Computed values

## Mg2Si (Fm-3m)
HSEsol results
median optical transition energy E_med: 3.426 eV

## Si₂AsNO (#4)
HSE06 results
median optical transition energy E_med: 7.023 eV

## Si2Sb2TeS5 (P1)
HSEsol results
median optical transition energy E_med: 3.848 eV

## InTaO4 (I41md)
r²SCAN results
median optical transition energy E_med: 7.549 eV

## Sn₄Hg₂Se₃Te₃ (#6)
PBE0-1/3 results
median optical transition energy E_med: 3.561 eV

## Sb2OS2 (Cmc21)
PBEsol results
median optical transition energy E_med: 3.059 eV

## ZnYInGeN₄ (#5)
mBJ results
median optical transition energy E_med: 7.094 eV

## YBi₂ScO₆ (#1)
LAK results
median optical transition energy E_med: 6.801 eV

## AlIn5Ga6O18 (P1)
HSEsol results
median optical transition energy E_med: 10.75 eV

## ScVO₄ (#63)
r2SCANh results
median optical transition energy E_med: 7.994 eV

## SrPbH₆ (#148)
MS2 results
remark: doubtful: so small a gap may close between the k-points
median optical transition energy E_med: 5.025 eV

## Bi₂SiO₅ (#36)
PBEsol results
median optical transition energy E_med: 6.819 eV

## Lu₄Te₃S₂O₂ (#5)
HSE06 results
remark: doubtful: the k-mesh, or the interpolation on it, may be too coarse
median optical transition energy E_med: 4.950 eV

## Ca₆Si₂NF (#225)
HSEsol+SOC results
median optical transition energy E_med: 2.847 eV

## Ba₂Sr₂CuAgSb₂ (#115)
revPBE0 results
median optical transition energy E_med: 1.937 eV

## ScInCrWO8 (P3m1)
HSE06 results
median optical transition energy E_med: 7.718 eV

## SrSe₃ (#113)
HSE06 results
median optical transition energy E_med: 5.276 eV

## ZnSe (#136)
revTPSS results
median optical transition energy E_med: 5.347 eV

## Li₅ReN₄ (#59)
r²SCAN results
median optical transition energy E_med: 6.486 eV

## IrBiSe (P213)
HSEsol results
median optical transition energy E_med: 3.284 eV

## Mg₃SnSTe₃ (#8)
MN15 results
median optical transition energy E_med: 5.583 eV

## VSeSH (#6)
HSE06+BSE results
median optical transition energy E_med: 3.542 eV

## ZnInNO (#29)
r²SCAN results
median optical transition energy E_med: 5.191 eV

## BiYO3 (Pna21)
r²SCAN results
median optical transition energy E_med: 6.998 eV

## Ga6N5P (R3)
PBEsol results
median optical transition energy E_med: 6.150 eV

## Sr2Sc2Ag2Te3Se3 (Amm2)
HSE06 results
median optical transition energy E_med: 4.888 eV

## pyrite-type SnO₂ (#205)
TPSS results
median optical transition energy E_med: 7.602 eV

## CsH₂I (#59)
PBEsol results
median optical transition energy E_med: 7.207 eV

## InGa₄BAs₆ (#6)
r²SCAN results
median optical transition energy E_med: 4.174 eV

## K₃AgH₄ (#44)
r²SCAN results
median optical transition energy E_med: 5.324 eV

## Os₂SiGe (#4)
GW (G0W0 from PBEsol) results
median optical transition energy E_med: 3.559 eV

## wurtzite BeSe (#186)
PBEsol results
median optical transition energy E_med: 6.376 eV